Computed values

* tetragonal Be1 Mg1 P4 Sn2 (I-4, no. 82), S_i defect: r2SCAN, against HSE06's band edges donor level below the CBM 1.76 eV, deepest defect transition level, from the nearer of the VBM and CBM 0.12 eV
* orthorhombic Ba2 O7 Ta2 (Cmcm, no. 63), Hf_Ta defect: r2SCAN, against HSE06's band edges donor level below the CBM 2.81 eV, acceptor transition level relative to the valence band maximum 1.59 eV, deepest defect transition level, from the nearer of the VBM and CBM 1.59 eV
* AlSiCN (P3m1), interstitial Fe: r2SCAN, against HSE06's band edges donor level below the CBM 2.32 eV, acceptor transition level relative to the valence band maximum 3.39 eV, deepest defect transition level, from the nearer of the VBM and CBM 2.09 eV
* monoclinic Ba2 O3 Zn1 (C2/c, no. 15), Cu_i defect: r2SCAN, against HSE06's band edges donor level below the CBM 0.87 eV, acceptor transition level relative to the valence band maximum 3.54 eV, deepest defect transition level, from the nearer of the VBM and CBM 0.87 eV
* cubic ordered Cd0.25Zn0.75Se (P-43m, no. 215), Mg_i defect: a hydrogen-like model (on r2SCAN's band mass) (remark: a hydrogen-like estimate) donor level below the CBM 0.02 eV, deepest defect transition level, from the nearer of the VBM and CBM 0.07 eV
* kesterite Cu2ZnGeTe4, H_i defect: r2SCAN, against HSE06's band edges donor level below the CBM 0.10 eV, deepest defect transition level, from the nearer of the VBM and CBM 0.10 eV, acceptor transition level relative to the valence band maximum 0.44 eV, formation energy of H_i⁺ at the VBM 1.46 eV
* B3 MgS, N_S defect: r2SCAN, against HSE06's band edges donor level below the CBM 3.94 eV, acceptor transition level relative to the valence band maximum 1.37 eV, deepest defect transition level, from the nearer of the VBM and CBM 1.37 eV, defect-related photoluminescence (PL) peak energy 2.25 eV, classical capture barrier height in the configuration coordinate diagram 1.39 eV
* ZnIn2SnO6 (R3), Ni on In's site: r2SCAN, against HSE06's band edges donor level below the CBM 1.24 eV, acceptor transition level relative to the valence band maximum 1.98 eV, deepest defect transition level, from the nearer of the VBM and CBM 1.24 eV
* HgCd2Se3 (Cc), N on Se's site: r2SCAN+rVV10, against HSE06's band edges donor level below the CBM 0.82 eV
* tetragonal ordered Ga0.5Al0.5Sb (P-4m2, no. 115), I_i defect: r2SCAN+rVV10, against HSE06's band edges donor level below the CBM 0.16 eV, deepest defect transition level, from the nearer of the VBM and CBM 0.16 eV
* orthorhombic Au2 O10 Se3 (Cmc2_1, no. 36), P_Se defect: r2SCAN+rVV10, against HSE06's band edges donor level below the CBM 2.21 eV, acceptor transition level relative to the valence band maximum 1.93 eV, deepest defect transition level, from the nearer of the VBM and CBM 0.73 eV, defect-related photoluminescence (PL) peak energy 1.40 eV, classical capture barrier height in the configuration coordinate diagram 0.91 eV
* MgHgZn2Se4 (I-42m), interstitial F: r2SCAN+rVV10, against HSE06's band edges donor level below the CBM 1.42 eV, acceptor transition level relative to the valence band maximum 0.55 eV, deepest defect transition level, from the nearer of the VBM and CBM 0.55 eV